{"formula": "LaInSe2", "sg": "R-3m", "case": "on the lattice of YInSe2", "xc": "DFT (PBEsol)", "calculated smallest direct gap [eV]": 0.705}
{"formula": "ordered Cs0.5Rb0.5BrF", "sg": "I4mm", "case": "at 4 GPa", "xc": "optPBE-vdW", "volume [Å³/atom]": 25.8}
{"formula": "Mg4Cu3In", "sg": "P4/mmm", "xc": "HSE06 hybrid DFT", "lowest optical phonon at the zone centre (negative if imaginary) [cm⁻¹]": 65.79}
{"formula": "Rb2TaSCl5", "sg": "I4mm", "xc": "HSE06 hybrid DFT", "density [g/cm³]": 3.431, "mean distance to the nearest neighbour [Å]": 2.637, "lattice constant a [Å]": 7.136, "lattice constant c [Å]": 10.67, "mean distance from the Cl site to its first shell of neighbours [Å]": 2.437}
{"formula": "HfNb3S8", "sg": "C2/m", "xc": "r2SCAN+D3(BJ)", "lowest optical phonon at the zone centre (negative if imaginary) [cm⁻¹]": 83.61}
{"formula": "hexagonal gadolinium sesquioxide", "case": "-3.6% biaxial strain in the (10-10) plane", "xc": "HSE06 hybrid DFT", "lowest optical phonon at the zone centre (negative if imaginary) [cm⁻¹]": 109.8}
{"formula": "Ca2MgSe3", "sg": "Immm", "xc": "r2SCAN+D3(BJ)-ATM", "mean electronic relative permittivity": 5.370, "long-wavelength refractive index (mean over directions)": 2.317}
{"formula": "HfV2N", "sg": "P4/nmm", "case": "on the lattice of TiV2N", "xc": "DFT (PBEsol)", "remark": "without LO-TO splitting", "highest zone-center phonon [cm-1]": 672}
{"formula": "Cu2ZnGeTe4", "sg": "I-42m", "case": "+1.5% uniaxial strain along [100]", "xc": "HISS", "calculated band gap [eV]": 0.76}
{"formula": "K3Sc3Se2STe3", "sg": "Cm", "case": "+0.8% uniaxial strain along [100]", "xc": "DFT (PBEsol)", "energy relative to the unstrained cell [meV/atom]": 0.327, "uniaxial stress, positive in tension [GPa]": 0.475}
{"formula": "ordered Hg0.5Cd0.5S0.75Se0.25", "sg": "P3m1", "xc": "WC", "volume [Å³/atom]": 26.0}
{"formula": "CaGa3Al4", "sg": "P4/mmm", "case": "on the lattice of SrGa3Al4", "xc": "HSE06 hybrid DFT", "calculated band gap [eV]": 0.00}